[PW91] YSn3 in Fm-3m, #225, at the lattice parameters of YCd3 (remark: without LO-TO splitting): ω_max(Γ) = 148 cm⁻¹
[HSE06@PBE] NaLi2F3 in Immm, #71, under an applied pressure of 4.5 GPa: calculated smallest direct gap = 10.27 eV